ordered PbSnTe1.25Se0.75 (Cm, #8) | PBE0 | calculated E_gap: 1.4 eV
Mo3 Ti1(010) surface (Cmmm, #65), 6.7 Å film | r2SCAN+SOC | calculated E_gap: 0.0 eV
Bi1 Sc5 Se4 (Immm, #71) | HSEsol | calculated E_gap: 0.0 eV
Hf5 Rh1 Sb2 (I4/mcm, #140) | HSE06 | calculated E_gap: 0.0 eV
Ge1 O1 Zr3(100) surface (Cmcm, #63), 3.5 Å film | LDA | calculated E_gap: 0.0 eV
Ir1 Ni1 Y2(010) surface (Amm2, #38), 7.7 Å film | HSE12s | calculated E_gap: 0.0 eV
PtPdSe3S (Cm) | HSE06+D3(BJ) | calculated E_gap: 0.4 eV
C4 Nb2 Ti1 W1(11-20) surface (R3m, #160), 6.2 Å film | HSE06 | calculated E_gap: 0.0 eV
Au4 Si1, (110)-oriented film, about 8 Å thick, with Cu for the outermost Au | HSE06 | calculated E_gap: 0.3 eV
Co1 Ge1 Si1 Ti1 (Pmn2_1, #31) | r2SCAN+rVV10 | calculated E_gap: 0.0 eV
Co2 Cu1 Pt3 (P4/mmm, #123) | HSE12 | calculated E_gap: 0.0 eV
Br6 Pb1 Rb1 Tl1(11-20) surface (P312, #149), 7.5 Å film | HSE06 | calculated E_gap: 2.9 eV
Mn1 Pt5(100) surface (Cmmm, #65), 7.7 Å film | MGGAC | calculated E_gap: 0.0 eV
Cu5 Si1(10-10) surface (P-62m, #189), 11.4 Å film | r²SCAN | calculated E_gap: 0.0 eV
HfTaNb2S8 (C2/m) | HSE06+D3(BJ) | calculated E_gap: 0.0 eV
Sc5GeTe5 (C2/m), (100) surface, 18.1 Å film | HSE06 | calculated E_gap: 0.0 eV